First-principles data

GAM gives Sc2Se3 (C2/m) (remark: doubtful) a static dielectric constant of 29.8.
PBEsol predicts that AlCsTe₂ (C2/c, #15) has a static dielectric constant of 9.0.
PBEsol predicts that ScBr₂I (Cmcm, #63) has a static dielectric constant of 8.7.
r2SCAN gives Li₃Cs₂I₅ (C2/m, #12) (under 6 GPa pressure) a static dielectric constant of 6.5.
PBEsol gives Ga₂InScN₄ (I4̄, #82) a static dielectric constant of 12.0.
r2SCAN predicts that Y₂CN₂O₂ (P3̄m1, #164) has a static dielectric constant of 10.9.
PBEsol gives Cu3PS4 (Pmn21) (+1.6% biaxial strain in the (001) plane) (remark: doubtful) a static dielectric constant of 11.7.
r2SCAN gives zinc-blende ZnSe (F4̄3m, #216) (under 0.5 GPa pressure) a static dielectric constant of 9.4. Experimentally, ZnSe (F-43m) at ambient pressure has a static permittivity of 9.1 (unclamped).
PBEsol predicts that GaLiAg₂F₆ (Fm3̄m, #225) has a static dielectric constant of 18.3.
PBEsol predicts that ZnBe₃S₂Se₂ (R3m, #160) (-4.5% (0001) biaxial strain, out-of-plane dimension fixed) has a static dielectric constant of 7.9.
r2SCAN predicts that GaAlSrSe₄ (Ama2, #40) (at the lattice parameters of BaAlGaSe₄) has a static dielectric constant of 11.0.
r2SCAN gives Mg3CdSTe3 (R3m) a static dielectric constant of 8.0.
PBEsol gives Li2MgSnSe4 (I-4) a static dielectric constant of 8.0.
r2SCAN gives Sr₄As₂ClBr (P2/m, #10) (+1% equibiaxial strain in (100)) a static dielectric constant of 13.3.
PBEsol predicts that Pd₂ZrO₆ (P3̄1m, #162) (under uniaxial strain of +1% in the [11̄00] direction) (remark: doubtful) has a static dielectric constant of 23.4.
PBEsol gives beta-Ga₂Se₃ (+4.5% (010) biaxial strain, out-of-plane dimension fixed) (remark: doubtful) a static dielectric constant of 12.5.